r2SCAN run on tetragonal Y3Rh2Au (space group P4/mmm) (remark: doubtful) finished: electronic density of states near the Fermi level (within about 0.2 eV) = 0.508 states/eV per atom